Computed values

VASP (HSE06, coarse mesh) gives InAs under +1% strain a log₁₀ of the direct h-h-e Auger–Meitner coefficient Cp of -27.77 cm⁶/s and a height of the lowest X or L conduction-band minimum of 1.18 eV.